## one Fe atom on free-standing monolayer 1H-MoS2 with Re in place of one Mo
rev-vdW-DF2 on r2SCAN+rVV10 geometries results
remark: the same calculation in r2SCAN+rVV10 missed its lab check
binding energy at the most stable site, relative to the free atom (positive = bound): 2.90 eV
relative energy of the permeation transition state (reference: isolated atom): -1.05 eV
energy of the lowest-energy site referenced to the adatom on the pristine sheet: -0.61 eV
ETS for penetration vs. adatom on the pristine sheet: 1.24 eV

## Al (Fm-3m), Si-H pair (Si on Al's site and interstitial H), 108-site supercell
r2SCAN results
remark: not checked against measurements
binding energy of the lowest-energy configuration found (positive = attractive): 0.009 eV

## Cu (No. 225), pair of substitutional Ru and P atoms on the Cu sublattice, 108-site supercell, 3.63 Å apart, on lattice sites 3.57 Å apart, sharing 4 host neighbours
PBEsol on rescaled r2SCAN geometries results
remark: the same calculation in r2SCAN missed its lab check on indium's pairs in Cu and Ag
Eb (positive if bound): -0.081 eV

## single Sn atom on a pristine 2D GaSe sheet, one monolayer thick and freestanding
HSE06+rVV10 on r2SCAN+rVV10 geometries results
remark: the same calculation in r2SCAN+rVV10 missed its lab check
binding energy at the most stable site, relative to the free atom (positive = bound): 0.84 eV

## one Mo adatom on freestanding perfect 1H-MoS2 monolayer with the in-plane lattice expanded by 2% biaxially
r2SCAN+rVV10 results
remark: this method missed its lab check
binding energy at the most stable site, relative to the free atom (positive = bound): 2.41 eV
relative energy of the permeation transition state (reference: isolated atom): -0.25 eV
energy of the Mo atom at its global minimum site, bulk Mo as reference: 3.58 eV
E_f of the penetration transition state (μ_Mo = bulk Mo): 5.74 eV

## one W adatom on freestanding perfect 1H-WSe2 monolayer with the in-plane lattice expanded by 4% biaxially
rev-vdW-DF2 on r2SCAN+rVV10 geometries results
remark: the same calculation in r2SCAN+rVV10 missed its lab check
binding energy at the most stable site, relative to the free atom (positive = bound): 5.39 eV

## one Rh atom on free-standing graphene with a six-atom hole (one ring) whose 6 rim atoms each carry one H
rev-vdW-DF2 on r2SCAN+rVV10 geometries results
remark: the same calculation in r2SCAN+rVV10 missed its lab check
binding energy at the most stable site, relative to the free atom (positive = bound): 2.49 eV
relative energy of the permeation transition state (reference: isolated atom): -1.65 eV
energy of the lowest-energy site referenced to the adatom on the pristine sheet: -0.72 eV
ETS for penetration vs. adatom on the pristine sheet: 0.12 eV

## one Sc adatom on Stone-Wales-defective free-standing graphene
r2SCAN+rVV10 results
remark: this method missed its lab check
binding energy at the most stable site, relative to the free atom (positive = bound): 3.16 eV
relative energy of the permeation transition state (reference: isolated atom): 1.34 eV
energy of the Sc atom at its global minimum site, bulk Sc as reference: 1.04 eV
E_f of the penetration transition state (μ_Sc = bulk Sc): 5.54 eV
energy of the lowest-energy site referenced to the adatom on the pristine sheet: -1.60 eV
ETS for penetration vs. adatom on the pristine sheet: 2.90 eV